First-principles data

Formula; Space group; System; Method; Remark; Substitutional energy [eV]
cubic intermetallic VMo3; Fm-3m; Nb_{V} center, 1 in 8; rev-vdW-DF2; doubtful: it includes the strain energy of another functional's geometry; 0.24
hexagonal intermetallic Sr5Al6; P-6m2; Ba_{Sr} center (14-fold site), 1 in 20; r2SCAN+SOC; -; 0.10
rhombohedral Fe2TlSnO6 (iron thallium tin oxide); R3; As_{Sn} center, 1 in 4; vdW-DF; doubtful: it includes the strain energy of another functional's geometry; 2.35
trigonal TiHf3S4Se4; P-3m1; Br_{S} center (site 2 of 2), 1 in 12; r2SCAN+rVV10; -; 0.36